Relaxed structures from a DFT study of the reaction N-H* + Al(iBu)3 → N-Al(iBu)2* + isobutane (first ligand exchange) on β-Si3N4(0001) with 6.0 NH2 and 6.0 NH per nm²

They can include metastable forms, forms that only their symmetry keeps from distorting, and reference structures, such as a clean host or a free molecule. Many lattices were held, and may come from another functional. Learned potentials proposed many of the starting structures, and made any amorphous part.

A slab (1 Al, 8 C, 62 H, 69 N and 45 Si atoms), relaxed in r2SCAN+rVV10 with the first 60 atoms held:
185
Lattice="13.1581 0 0 -6.5791 11.3953 0 0 0 27.5" pbc="T T F"
H 10.907 0.976 6
H 6.859 1.361 6
H 1.971 1.461 6
H 4.328 4.775 6
H 0.28 5.159 6
H 8.55 5.26 6
H -2.251 8.573 6
H 6.859 8.958 6
H 1.971 9.058 6
H 4.546 1.866 6.36
H -0.657 2.727 6.36
H 9.269 3.005 6.359
H -2.033 5.664 6.36
H 5.922 6.525 6.36
H 2.689 6.803 6.359
H 4.546 9.463 6.36
H -0.657 10.323 6.36
H -3.89 10.602 6.359
N 8.772 0 7.197
Si 10.487 0.212 7.197
Si 7.731 1.379 7.197
Si 1.52 2.207 7.197
N -0.203 2.392 7.197
N 4.609 2.426 7.197
N 8.752 2.779 7.197
N 2.193 3.798 7.197
Si 3.908 4.011 7.197
Si 1.152 5.177 7.197
Si 8.099 6.006 7.197
N -1.97 6.225 7.197
N 6.376 6.191 7.197
N 2.173 6.577 7.197
N -4.386 7.597 7.197
Si -2.672 7.809 7.197
Si 7.731 8.975 7.197
Si 1.52 9.804 7.197
N -0.203 9.989 7.197
N 4.609 10.023 7.197
N -4.406 10.375 7.197
N 4.386 0 8.649
N 10.985 1.02 8.649
N 1.97 1.372 8.649
N 6.783 1.406 8.649
Si 5.059 1.591 8.649
Si -1.152 2.42 8.649
Si 9.251 3.586 8.649
N -2.193 3.799 8.649
N 4.406 4.818 8.649
N 0.203 5.205 8.649
N 8.549 5.171 8.649
Si -1.52 5.389 8.649
Si 5.427 6.218 8.649
Si 2.672 7.384 8.649
N 4.386 7.597 8.649
N -2.173 8.617 8.649
N 1.97 8.969 8.649
N 6.782 9.003 8.649
Si 5.059 9.188 8.649
Si -1.152 10.017 8.649
Si -3.908 11.183 8.649
Si 10.493 0.2 10.101
Si 7.738 1.39 10.103
Si 1.506 2.208 10.101
N -0.219 2.392 10.093
N 4.617 2.413 10.093
N 8.76 2.792 10.094
N 2.193 3.799 10.132
Si 3.914 3.998 10.101
Si 1.159 5.189 10.1
Si 8.086 6.006 10.102
N -1.963 6.212 10.093
N 6.361 6.19 10.094
N 2.181 6.591 10.093
N -4.386 7.597 10.134
Si -2.664 7.798 10.102
Si 7.738 8.987 10.102
Si 1.505 9.802 10.106
N -0.219 9.989 10.093
N 4.617 10.009 10.093
N -4.4 10.389 10.093
N 2.193 11.394 10.134
N 4.383 0.002 11.641
N 10.995 0.999 11.555
N 1.95 1.374 11.555
N 6.795 1.424 11.556
Si 5.076 1.586 11.554
Si -1.162 2.408 11.554
Si 9.246 3.601 11.556
N -2.193 3.797 11.644
N 4.415 4.799 11.555
N 0.215 5.222 11.553
N 8.53 5.174 11.557
Si -1.506 5.385 11.554
Si 5.418 6.205 11.555
Si 2.667 7.402 11.553
N 4.386 7.595 11.646
N -2.167 8.6 11.557
N 1.944 8.971 11.565
N 6.795 9.018 11.557
Si 5.075 9.182 11.552
Si -1.164 10.009 11.553
Si -3.913 11.198 11.554
N -0.154 2.429 12.932
N 4.558 2.447 12.935
N 8.759 2.723 12.938
N -2.023 6.248 12.935
N 6.422 6.222 12.937
N 2.196 6.502 12.933
N -0.163 10.038 12.932
N 4.551 10.043 12.933
N -4.401 10.32 12.938
Si 10.475 0.228 13.018
Si 7.722 1.365 13.023
Si 1.538 2.206 13.017
Si 3.899 4.019 13.015
Si 1.144 5.151 13.013
Si 8.117 6.007 13.02
Si -2.68 7.824 13.02
Si 7.724 8.96 13.019
Si 1.527 9.812 13.038
N 8.773 0.004 13.188
N 2.196 3.794 13.18
N -4.386 7.598 13.187
H 4.134 1.813 13.615
H 9.519 2.673 13.618
H -0.488 3.118 13.609
H -2.448 5.614 13.614
H 2.982 6.399 13.58
H 6.083 6.901 13.619
H 4.145 9.401 13.61
H -3.641 10.272 13.618
H -0.507 10.713 13.616
H 1.842 7.924 14.218
N 10.953 1.129 14.409
N 6.709 1.309 14.419
N 2.098 1.373 14.423
N 4.338 4.929 14.42
N 0.134 5.082 14.41
N 8.675 5.172 14.426
N -2.226 8.721 14.426
N 1.97 8.919 14.436
N 6.715 8.903 14.427
H 11.935 1.361 14.488
H 6.031 2.051 14.523
H -0.545 5.822 14.528
H -1.241 8.928 14.535
H 6.067 9.671 14.546
H 1.79 0.419 14.552
H 8.371 4.216 14.554
H 5.321 5.132 14.551
H 10.574 0.807 15.289
H 7.184 1.114 15.291
H 2.027 1.906 15.281
H 3.909 4.604 15.277
H 0.618 4.881 15.275
H 8.609 5.702 15.286
H -2.631 8.381 15.289
H 7.222 8.715 15.283
H 8.841 0.264 15.978
Al 2.269 9.18 16.17
H 2.92 6.77 16.535
H 0.419 6.866 16.531
C 2.281 11.017 16.87
H 9.971 2.161 17.116
C 2.381 7.49 17.171
H 1.583 4.845 17.431
H 1.305 11.188 17.358
H 4.364 11.28 17.387
C 0.976 6.936 17.478
C 9.958 0.101 17.833
H 0.075 8.872 17.952
C 9.874 1.61 18.057
C 1.035 5.534 18.084
H 2.948 7.55 18.109
H 0.035 5.121 18.255
C 0.203 7.878 18.398
H 8.904 1.87 18.495
H -0.795 7.492 18.628
H 10.656 1.963 18.738
H 1.561 5.558 19.045
H 3.412 9.678 19.039
C 3.304 10.758 19.166
H 0.738 8.015 19.345
H 2.334 10.94 19.643
H 4.083 11.098 19.855
